We ran r2SCAN ΔSCF on r2SCAN+rVV10 geometries on an O atom (in C2H3O2; bonded to C, and to Ga of the surface; one of 2 alike) of reacted acetic acid (split into C2H3O2 (on Ga) and H (on N)) on clean GaN(10-10) slab (at a coverage of 1.01/nm²) (remark: not checked against measurements; other products may be lower) and found that its core-level O 1s binding-energy shift (relative to O bonded to C in gaseous AcOH) is -0.66 eV, its initial-state part of the O 1s shift (relative to O bonded to C in gaseous AcOH) is 1.38 eV and its final-state (screening) part of the O 1s shift (relative to O bonded to C in gaseous AcOH) is -2.04 eV. When gas-phase negative ion formation via e⁻ + C2F3 → CF2C + F⁻ (parent molecule: trifluorovinyl radical) is calculated with PBE0-D3(BJ)//ωB97X-D3(BJ) (remark: not checked against measurements), the thermochemical threshold energy at 0 K is 1.56 eV. When the (110) boundary between ferroelectric domains with polarizations 180° apart in tetragonal PbTiO3 (with a and b clamped to SrTiO3) is calculated with PBEsol (remark: not checked against measurements), the wall energy is 147.1 mJ/m², the barrier for the whole wall to move one step is 55.4 mJ/m² and the change in polarization across the wall is 179.2 μC/cm². We ran r2SCAN+rVV10 on the reaction GeH3* + H* → GeH2* + H2(g) (elimination from an adsorbed fragment; the group's H leaves with the other site's H, and its Ge atom bonds to that site) at two neighbouring rebonded atoms at a step's foot (Si-GeH3 and Si-H) on otherwise hydrogen-covered silicon (001)-(2×1) surface with SB steps in the rebonded configuration (surface supercell of 4.73 nm²) and found that its zero-point correction to the activation barrier is -0.11 eV and its zero-point correction to the reaction energy (to the separated products) is -0.15 eV. When tetragonal P42/nmc HfO2 with Ti substituting 12.5% of the cations (on a (111) polar-phase template at -2% epitaxial strain, in its own energetically favored orientation, one Hf28Ti4O64 quasirandom configuration) is calculated with r2SCAN+rVV10 (remark: this method missed its lab check; the tetragonal cell is distorted, and is tetragonal only on average; linear only in small fields; functionals disagree widely; the atoms moved further after the cell was relaxed, which leaves some stress), the mean static permittivity (at fixed strain) is 36.4, the static permittivity normal to the film (at fixed strain, with its fourfold axis at about 55° to the film's normal) is 27.8, the lowest principal static permittivity (at fixed strain) is 18.6, the middle principal static permittivity (at fixed strain) is 31.5 and the highest principal static permittivity (at fixed strain) is 59.1. When an O atom (neighbours Ga at 1.88 Å (which has 4 O), Ga at 1.94 Å (4 O), Zn at 2.18 Å (4 O), In at 2.31 Å (5 O); 2.68 Å from the defect) at an O vacancy (charge +2; the missing O was bonded to 1 In, 2 Ga and 1 Zn; nearest metals In at 2.2 Å, Zn at 2.4 Å, Ga at 2.5 Å, Ga at 2.8 Å and In at 3.1 Å) in a-InGaZnO4 model prepared by cooling at 3 K/ps is calculated with r2SCAN with a full core hole (remark: such values missed their lab check; a learned potential made the glass), the shift of the onset of the O K-edge absorption (relative to the same atom without the defect) is 0.00 eV and the shift of the centroid of the O K-edge absorption (relative to the same atom without the defect) is -0.02 eV. We ran CCSD(T)//ωB97X-D3(BJ) on the dissociative (e,2e) reaction of gas-phase CF3CN leading to neutral CF2CN and the F⁺ ion (parent molecule: trifluoroacetonitrile) and found that its thermochemical threshold energy at 0 K is 22.40 eV. We ran CCSD(T)//ωB97X-D3(BJ) on the gas-phase dissociation Rh(allyl)2 → Rh(allyl) + allyl (remark: not checked against measurements) and found that its bond dissociation energy at 0 K is 2.64 eV.